| compound | case | theory | remark | result |
|---|---|---|---|---|
| SiH2Cl2* → SiHCl2* + H* on Si-terminated tetragonal WSi2(112) with 14.5 preadsorbed Si atoms/nm² | surface cell area 1.24 nm² | harmonic transition-state theory on RPBE//rev-vdW-DF2 | the surface itself rearranges; the layer rearranges into a lower form than its reference; the search may have missed a lower arrangement of the layer | log10 of the reaction probability per gas-surface collision at 300 °C -8.1 |
| the reaction PtCl2(CO)2* → PtCl2(CO)* + CO* on Si-terminated PtSi(011) (axes b < a < c) precovered with 15.8 Si per nm² | 1.58 nm² cell | harmonic transition-state theory on RPBE//rev-vdW-DF2 | the search may have missed a lower arrangement of the layer; only an estimate, as no saddle converged; may be too fast, as any rise to the separated fragments isn't counted | log10 of the reaction probability per gas-surface collision at 300 °C -6.8 |
| reaction Cu(hfac)2* → Cu(hfac)* + hfac* on Al-terminated θ-CuAl2(001) precovered with 1.6 CH3CH(CH2)CH3 per nm² | 1.83 nm² cell, hfac: hexafluoroacetylacetonate | harmonic transition-state theory on r²SCAN+rVV10//rev-vdW-DF2 | the same calculation in rev-vdW-DF2 missed its lab check on clean surfaces' barriers; the layer has a lower arrangement that the search missed; the saddle has no imaginary mode on a rigid slab; the surface itself rearranges; may be too fast, as any rise to the separated fragments isn't counted | log10(s_r) at 300 °C, with s_r the reactive sticking coefficient without blocking by the layer 0.0 |
| the reaction (CH3)2NNH2* → CH3N(CH2)NH2* + H* on Mo(110) precovered with 1.7 C6H6 per nm² | 1.75 nm² cell | harmonic transition-state theory on r²SCAN+rVV10//rev-vdW-DF2 | the same calculation in rev-vdW-DF2 missed its lab check on clean surfaces' barriers; any barrier to entering the layer is left out; may be too fast, as any rise to the separated fragments isn't counted | log10(s_r) at 300 °C, with s_r the reactive sticking coefficient without blocking by the layer 0.0 |
| Ru(chd)(CO)3* → Ru(cyclo[CH2CHCHCHCHCH])(CO)3* + H* step on Ru(10-15) with 5.9 CO per 100 Å² preadsorbed | 1.69 nm² cell, chd: 1,3-cyclohexadiene | harmonic transition-state theory on RPBE//rev-vdW-DF2 | the barrier may be far too high, as the path may not begin at the reactant's lowest pose; any barrier to entering the layer is left out | log10(s_r) at 300 °C, with s_r the reactive sticking coefficient without blocking by the layer -21.3 |
| reaction Ni(CH2CHCH2)(Cp)* → Ni(CH2CHCH2)* + (Cp)* on Si-terminated NiSi2(111) precovered with 5.2 CH2CHCH2 per nm² | surface cell area 1.15 nm² | harmonic transition-state theory on RPBE//rev-vdW-DF2 | counts from the reactant's rearranged layer; the top may be too high, as its layer is in a higher form than the reactant's; the search may have missed a lower arrangement of the layer; a lower path may have been missed; only an estimate, as no saddle converged; may be too fast, as any rise to the separated fragments isn't counted | log10(s_r) at 300 °C, with s_r the reactive sticking coefficient without blocking by the layer -53.2 |
| reaction Rh(CH2CHCH2)(CO)2* → Rh(CH2CCH2)(CO)2* + H* on Si-terminated MnP-type RhSi(011) (axes b < a < c) precovered with 7.6 CH3 per nm² | surface cell area 1.58 nm² | harmonic transition-state theory on r²SCAN+rVV10//rev-vdW-DF2 | the same calculation in rev-vdW-DF2 missed its lab check on clean surfaces' barriers; the barrier may be far too high, as the path may not begin at the reactant's lowest pose; the layer rearranges into a higher form than its reference, and a lower one may exist; the search may have missed a lower arrangement of the layer; the barrier may be too low, as DFT didn't follow the whole path; may be too fast, as any rise to the separated fragments isn't counted | log10(s_r) at 300 °C, with s_r the reactive sticking coefficient without blocking by the layer -15.6 |
| reaction Ni(tmeda)Cl2* → NiCl2* + tmeda* on Al/Ni-terminated NiAl(110) precovered with 21.9 Ni per nm² | 1.64 nm² cell, tmeda: tetramethylethylenediamine | harmonic transition-state theory on RPBE//rev-vdW-DF2 | may include the slab's own magnetism; the path may rise further; only an estimate, as no saddle converged; may be too fast, as any rise to the separated fragments isn't counted; may be bound too weakly, as this method favours another spin | log10 of the reaction probability per gas-surface collision at 300 °C 0.0 |
| reaction Co(iPr-dad)2* → Co(CH3CH(CH3)NCHCNCH(CH3)CH3)(iPr-dad)* + H* on Si-terminated CoSi2(111) precovered with 4.0 CH3 per nm² | 1.49 nm² cell, iPr-dad: 1,4-diisopropyl-1,4-diazabutadiene | harmonic transition-state theory on optB88-vdW//rev-vdW-DF2 | the same calculation in rev-vdW-DF2 missed its lab check on clean surfaces' barriers; the layer rearranges into a higher form than its reference, and a lower one may exist; any barrier to entering the layer is left out; may be too fast, as any rise to the separated fragments isn't counted | log10(s_r) at 300 °C, with s_r the reactive sticking coefficient without blocking by the layer -2.4 |
| SiH2I2* → SiH2I* + I* on Cl-precovered, Si-terminated tetragonal MoSi2(112) (8.1 Cl/nm²) | surface cell area 1.24 nm² | harmonic transition-state theory on RPBE//rev-vdW-DF2 | the layer has a lower arrangement that the search missed; the surface itself rearranges; the layer rearranges into a higher form than its reference, and a lower one may exist; may include a further rebuilding of the surface; the barrier may be too low, as DFT didn't follow the whole path | log10(s_r) at 300 °C, with s_r the reactive sticking coefficient without blocking by the layer -31.7 |
| Si2H6* dissociation to SiH3SiH2* and H* on CH3-precovered (10.3 nm⁻²), Si-terminated C54-TiSi2(111) | surface cell area 1.36 nm² | harmonic transition-state theory on RPBE//rev-vdW-DF2 | the layer has a lower arrangement that the search missed; the surface itself rearranges; counts from the reactant's rearranged layer; may include a further rebuilding of the surface; the barrier may be too low, as DFT didn't follow the whole path | log10(s_r) at 300 °C, with s_r the reactive sticking coefficient without blocking by the layer -26.7 |
| reaction Rh(hfac)(CO)2* → Rh(hfac)(CO)* + CO* on Rh(111) precovered with 4.5 C2H5 per nm² | 1.57 nm² cell, hfac: hexafluoroacetylacetonate | harmonic transition-state theory on RPBE//rev-vdW-DF2 | may be too fast, as any rise to the separated fragments isn't counted | log10(s_r) at 300 °C, with s_r the reactive sticking coefficient without blocking by the layer -16.3 |
| the reaction Co(CO)3(NO)* → Co(CO)3* + NO* on Al/Co-terminated CoAl(110) precovered with 14.3 Al per nm² | 0.91 nm² cell | harmonic transition-state theory on rev-vdW-DF2 | this method missed its lab check on clean surfaces' barriers; the surface itself rearranges; only an estimate, as no saddle converged; may be too fast, as any rise to the separated fragments isn't counted | log10 of the reaction probability per gas-surface collision at 300 °C 0.0 |
| reaction Ti(N(CH3)2)2Cl2* → Ti(N(CH3)2)2Cl* + Cl* on Al-terminated Al3Ti(110) precovered with 2.9 N(CH3)2 per nm² | surface cell area 1.4 nm² | harmonic transition-state theory on optB88-vdW//rev-vdW-DF2 | the same calculation in rev-vdW-DF2 missed its lab check on clean surfaces' barriers; the barrier may be too high, as the path starts above the reactants' lowest state; the program warned about an electronic state; the layer rearranges into a higher form than its reference, and a lower one may exist; may be too fast, as any rise to the separated fragments isn't counted | log10(s_r) at 300 °C, with s_r the reactive sticking coefficient without blocking by the layer -8.2 |
| SiH3N(CH3)2* → SiH2N(CH3)2* + H* on NiSi(111) (Ni/Si-terminated) with 1.9 nm⁻² of preadsorbed N,N'-dimethylacetamidinate | 1.54 nm² cell, Me-amd: N,N'-dimethylacetamidinate | harmonic transition-state theory on rev-vdW-DF2 | this method missed its lab check on clean surfaces' barriers; the layer rearranges into a higher form than its reference, and a lower one may exist; the search may have missed a lower arrangement of the layer; may be too fast, as any rise to the separated fragments isn't counted | log10(s_r) at 300 °C, with s_r the reactive sticking coefficient without blocking by the layer -0.5 |
| Si2H6* dissociation to SiH3SiH2* + H* on the Ru/Si termination of CsCl-type RuSi(110), O-precovered at 13.4 nm⁻² | surface cell area 0.97 nm² | harmonic transition-state theory on RPBE//rev-vdW-DF2 | the layer has a lower arrangement that the search missed; the saddle has no imaginary mode on a rigid slab; the surface itself rearranges; may include a further rebuilding of the surface; any barrier to entering the layer is left out; DFT didn't follow the whole path | log10(s_r) at 300 °C, with s_r the reactive sticking coefficient without blocking by the layer -12.2 |
| the reaction Ru(tmm)(CO)3* → Ru(CH2C(CH)CH2)(CO)3* + H* on Al-terminated RuAl(100) precovered with 5.0 C2H5 per nm² | 1.61 nm² cell, tmm: trimethylenemethane | harmonic transition-state theory on RPBE//rev-vdW-DF2 | may be too fast, as any rise to the separated fragments isn't counted | log10(s_r) at 300 °C, with s_r the reactive sticking coefficient without blocking by the layer -46.3 |
| the reaction Co(CH2CHCH2)(CO)3* → Co(CO)3* + CH2CHCH2* on Co(0001) | - | harmonic transition-state theory on r²SCAN+rVV10//rev-vdW-DF2 | the same calculation in rev-vdW-DF2 missed its lab check on barriers; its magnetic state may differ from rev-vdW-DF2's; it probably has a faster way to split | log10 of the reaction probability per gas-surface collision at 300 °C 0.0 |
| reaction AlH3(N(CH3)3)* → AlH3* + N(CH3)3* on Al/Ir-terminated IrAl(110) precovered with 6.8 Cl per nm² | surface cell area 1.02 nm² | harmonic transition-state theory on rev-vdW-DF2 | this method missed its lab check on clean surfaces' barriers; any barrier to entering the layer is left out; may be too fast, as any rise to the separated fragments isn't counted | log10(s_r) at 300 °C, with s_r the reactive sticking coefficient without blocking by the layer 0.0 |
| reaction Ir(C2H4)2(Cp)* → Ir(C2H4)(Cp)* + C2H4* on Ir(111) precovered with 7.4 O per nm² | surface cell area 1.61 nm² | harmonic transition-state theory on r²SCAN+rVV10//rev-vdW-DF2 | the same calculation in rev-vdW-DF2 missed its lab check on clean surfaces' barriers; the barrier may be far too high, as the path may not begin at the reactant's lowest pose; any barrier to entering the layer is left out; DFT didn't follow the whole path; may be too fast, as any rise to the separated fragments isn't counted | log10(s_r) at 300 °C, with s_r the reactive sticking coefficient without blocking by the layer -1.6 |
| the reaction Si2H6* → 2 SiH3* on Si-terminated NbSi2(10-12) precovered with 5.2 I per nm² | 1.53 nm² cell | harmonic transition-state theory on RPBE//rev-vdW-DF2 | the layer rearranges into a higher form than its reference, and a lower one may exist; any barrier to entering the layer is left out; no saddle, and the path may rise further | log10(s_r) at 300 °C, with s_r the reactive sticking coefficient without blocking by the layer -25.8 |
| SiH2I2* → SiHI2* + H* on Br-precovered, Si-terminated TaSi2(10-12) (7.9 Br/nm²) | surface cell area 1.53 nm² | harmonic transition-state theory on r²SCAN+rVV10//rev-vdW-DF2 | the same calculation in rev-vdW-DF2 missed its lab check on clean surfaces' barriers; the layer has a lower arrangement that the search missed; the surface itself rearranges; the layer rearranges into a higher form than its reference, and a lower one may exist; may include a further rebuilding of the surface; the barrier may be far too high, as the top wasn't joined to the reactant; no saddle, as the path falls straight to the products | log10(s_r) at 300 °C, with s_r the reactive sticking coefficient without blocking by the layer -21.0 |